DFT results

Bi2/W(110), putative global minimum, unreacted with the surface; DFT (PBEsol) (remark: the same calculation in r2SCAN+rVV10 missed its lab check); Eb/n relative to isolated adatoms (positive = attractive) -0.04 eV; E_detach (one atom to an isolated adatom) -0.08 eV; per-atom atomization energy of the supported cluster, to free atoms and the bare surface 4.60 eV
ZnEt2 adsorbed on amorphous HfO2 with 6.7 OH per nm², associative (non-dissociative) adsorption at 0.84 nm⁻²; r²SCAN+rVV10 (remark: one small patch, and a learned potential made the glass); deformation energy of the substrate 0.23 eV; E_def(adsorbate) 0.16 eV; interaction energy of the deformed adsorbate and surface -1.46 eV; nonlocal correlation contribution to the adsorption energy (dispersion) -0.56 eV
diamond cubic Si in Fd-3m, Ag on Si's site next to interstitial H, charge -1, spin 1/2, about Cs symmetry, nucleus: Si with 4 Si at 2.36 to 2.37 Å, 3.84 Å from the atom with the most spin, mean of 2 alike; HSE06 hybrid DFT (remark: not fully relaxed; the isotropic part lacks core polarization); ²⁹Si principal hyperfine coupling constant (smallest in magnitude) -24.1 MHz; ²⁹Si hyperfine parameter A2 (principal values ordered by magnitude) -25.0 MHz; largest-magnitude principal value of the ²⁹Si hyperfine tensor -37.1 MHz
a C dangling bond (backed by three Si) near the interface of SiO2 on the polar faces of 4H-SiC (model 3), 0.8 Å into the 4H-SiC from interface 2, the C face, (000-1), of 4H-SiC against SiO2, total charge 0, reaction: C• + H2 → C-H + H; r²SCAN+rVV10 (remark: one path at one site in one model; the same calculation in HSE06 missed its lab check); ETS − EIS 0.61 eV; Ea,rev 0.48 eV; ΔE = E_final − E_initial 0.13 eV